Calculated properties

We ran MS-PBEl on tetragonal Ge (germanium) (space group P4₂/mnm, #136) and found that its energy difference ΔE relative to the diamond-type (A4) structure is 81.63 meV/atom.